With r2SCAN, we obtain for VPd6Pt2 in Fmmm a ⟨V_Bader⟩(V) of 9.3 Å^3, a ⟨V_Bader⟩(Pd) of 14.9 Å^3 and a ⟨V_Bader⟩(Pt) of 16.9 Å^3.
With r2SCAN, we obtain for YCu3(OH)6Cl3 in #164 an elastic constant C11 of 126 GPa, an elastic constant C12 of 51.2 GPa, an elastic constant C13 of 35.1 GPa, an elastic constant C33 of 104 GPa, an elastic constant C44 of 19.1 GPa and an elastic constant C14 of 3.2 GPa.
With r2SCAN, we obtain for Rb3AcPu2O9 in #164 a shortest Pu–O bond length of 2.01 Å, a shortest Ac–O bond length of 2.46 Å and a shortest Rb–O bond length of 3.07 Å.
With r2SCAN+rVV10 shifted to the HSE06 gap, we obtain for C6H6Br2Cl2CuN4 in P21/c a refractive index at 589 nm in a direction 22° from the a axis of 1.65, a refractive index at 589 nm for light polarized along b of 1.82 and an index of refraction at 589 nm for light polarized 26° from the c-axis of 1.96.
Calculations on VMn2Ni9 in P4/mmm with r2SCAN yield a shortest Ni–Ni distance of 2.47 Å, a shortest V–Ni bond length of 2.47 Å and a shortest Mn–Ni bond length of 2.50 Å.
Calculations on Ca2Fe12As7 in Pm with r2SCAN yield a calcium 3d density of states at the Fermi energy per eV per calcium atom of 0.14, an iron 3d density of states at the Fermi energy per eV per iron atom of 0.56, an arsenic 4s density of states at the Fermi energy per eV per arsenic atom of 0.011 and an arsenic 4p density of states at the Fermi energy per eV per arsenic atom of 0.13.
Calculations on Cs2BaNb2O7 in #12 with HSE06 yield a calculated energy band gap of 3.42 eV.
With HSE06, we obtain for Ag3MnF6 in #14 a calculated smallest direct band-gap energy Eg,dir of 2.77 eV.
Calculations on C19H16ClNO2 in #2 with r2SCAN+rVV10 shifted to the HSE06 gap yield an absorption threshold for vertical transitions at α = 1 μm⁻¹ of 3.78 eV, a calculated absorption onset relative to the band gap of 0.04 eV, an absorption threshold for vertical transitions at α = 10 μm⁻¹ of 3.86 eV, an optical absorption coefficient for vertical transitions at a wavelength of 589 nm of 0.00 per μm and an ideal solar conversion efficiency of a 0.5 micron thick PV cell without phonon-assisted absorption of 0.3 %.
With r2SCAN+U+rVV10, we obtain for KCdVBr6 in C2/c a mean Bader effective charge QB of K of 0.86 e, a mean Bader effective charge QB of Cd of 1.09 e, a mean Bader effective charge QB of V of 1.66 e and a mean Bader effective charge QB of Br of -0.60 e.
Calculations on CeY2N3 in #164 with r2SCAN yield a L* of 56, a CIE 1976 a* coordinate of 0.00, a b* coordinate in CIELAB colour space of -3 and a chroma C* of 3.
With r2SCAN, we obtain for Cu2IrO5 in #15 a bulk elastic modulus of 157 GPa.
With r2SCAN, we obtain for PbBiO(AsO4) in C2/m a number of electrons in occupied 6p states per Bi atom of 1.3, a bismuth 6p band centre (filled states only, valence band top at zero) of -3.71 eV, a number of electrons in occupied 4s states per As atom of 0.5, an arsenic 4s band centre (filled states only, valence band top at zero) of -8.48 eV, a number of electrons in occupied 4p states per As atom of 1.2 and an arsenic 4p band centre (filled states only, valence band top at zero) of -4.85 eV.
With r2SCAN, we obtain for Zr2InB2 in #65 (remark: metallic, and in good metals electrons carry most of the heat) a B/G of 1.43, a longitudinal wave speed cL of 5.72 km/s, a shear sound velocity of 3.44 km/s, a Debye-averaged speed of sound of 3.81 km/s, a characteristic Debye temperature Θ of 456 K and a κph,min of 1.1 W/m·K.
Calculations on LiPdAu2O4 in #12 with r2SCAN yield a volume per atom of 11.8 Å³/atom.
With r2SCAN, we obtain for Y3Mg2RhPt2Zn in Amm2 a number of electrons in occupied 4d states per Y atom of 2.2, an yttrium 4d band centre (filled states only, Fermi level at zero) of -2.57 eV, a number of electrons in occupied 4d states per Rh atom of 8.8, a rhodium 4d band centre (filled states only, Fermi level at zero) of -2.33 eV, a number of electrons in occupied 5d states per Pt atom of 9.1 and a platinum 5d band centre (filled states only, Fermi level at zero) of -3.59 eV.